Calculated properties

Q: What does r2SCAN meta-GGA give for Al2Ir2La (P4/nmm, No. 129)?
A: The crystallographic density Dx is 10.15 g/cm^3, the energy relative to the most stable decomposition products is -18 meV per atom, the cohesive energy (E_coh) is 6.04 eV per atom and the DOS at EF is 0.41 per eV per atom.

Task: estimate the r2SCAN meta-GGA result for the (11-20) surface plane of diiron silicide (Fe2Si) (P-3m1, No. 164).
Answer: work function Φ 4.7 eV

Q: What does r²SCAN+rVV10 give for a neutral Bi vacancy in Ba2BiFeS5 (Pnma)?
A: The M_tot(with vacancy) − M_tot(pristine) is 1 μ_B.

Q: What does r²SCAN+rVV10 give for Sb3O2Se3 (I4/mmm, No. 139)?
A: The heat of formation is -0.6 eV per atom.